According to r2SCAN+U, tetragonal lithium zinc titanium oxide Li2ZnTiO4 (space group I-42m, tetragonal) has a net magnetization of 0.00 μB per atom.
At the r²SCAN level, hexagonal La-Zn-Sn compound La2Zn6Sn3 (space group P-62m, hexagonal) shows a net magnetization of 0.00 μB per atom.
At the r²SCAN level, orthorhombic lutetium nickel silicide LuNiSi3 (space group Cmmm, orthorhombic) shows a net magnetization of 0.00 μB per atom.
At the r2SCAN+rVV10 level, TmZrPtAgSn2 (space group R3m) (remark: 4f moments left out) shows a net magnetization of 0.00 μB per atom.
According to r2SCANh, cubic Lu2Ge3O9 (space group P213, cubic) has a net magnetization of 0.00 μB per atom.
According to r²SCAN, Ti4ReOs3 (space group Im-3m) has a net magnetization of 0.00 μB per atom.
At the PBEsol level, tetragonal WGeSi (space group P4/nmm, tetragonal) shows a net magnetization of 0.00 μB per atom.
According to r²SCAN, cubic Sr-Ga-Sn compound Sr4Ga10Sn13 (space group I-43m, cubic) has a net magnetization of 0.00 μB per atom.
According to r2SCAN+rVV10, tetragonal zinc aluminum telluride Zn4Al2Te5 (space group I41/amd, tetragonal) has a net magnetization of 0.00 μB per atom.
According to r²SCAN, monoclinic Ac2O2(O2) (space group C2/m, monoclinic) has a net magnetization of 0.00 μB per atom.
At the r²SCAN level, cubic Co-Ga compound CoGa2 (space group Fm-3m, cubic) (remark: the magnetic order is undecided) shows a net magnetization of 0.00 μB per atom.
According to r²SCAN, GaAl3S6 (space group P1) has a net magnetization of 0.00 μB per atom.
At the r²SCAN level, Na4Ga3Ge3O12Cl sodalite shows a net magnetization of 0.00 μB per atom.
According to r2SCAN+U+rVV10, orthorhombic nickel dioxide (NiO2) (space group Pnma, orthorhombic) has a net magnetization of 0.00 μB per atom.
According to r2SCAN+U, orthorhombic RbVTeO6 (space group Ima2, orthorhombic) has a net magnetization of 0.00 μB per atom.
At the r²SCAN level, tetragonal Li-Ag-Au compound LiAg11Au4 (space group I4/mmm, tetragonal) shows a net magnetization of 0.00 μB per atom.
According to optB86b-vdW, trigonal Ge2Te3 (space group P-3m1, trigonal) has a net magnetization of 0.00 μB per atom.
At the r2SCAN+rVV10 level, tetragonal rubidium titanium fluoride Rb2TiF5 (space group P4/mmm, tetragonal) (remark: the magnetic order is undecided) shows a net magnetization of 0.12 μB per atom.
According to r2SCAN+U+rVV10, triclinic sodium nickel oxide Na2Ni3O7 (space group P-1, triclinic) has a net magnetization of 0.00 μB per atom.
According to r²SCAN, hexagonal AlC6As (space group P63mc, hexagonal) has a net magnetization of 0.00 μB per atom.
At the r2SCAN+rVV10 level, monoclinic K2PrSbS4 (space group C2, monoclinic) (remark: 4f moments left out) shows a net magnetization of 0.00 μB per atom.
At the r2SCAN+rVV10 level, monoclinic MoTe3O9 (space group P21, monoclinic) shows a net magnetization of 0.00 μB per atom.
At the r²SCAN level, SrBiHfO4 (space group I4mm) shows a net magnetization of 0.00 μB per atom.
At the r2SCAN+rVV10 level, trigonal LiLa3Y3Al3Te2Se12 (space group P3, trigonal) shows a net magnetization of 0.00 μB per atom.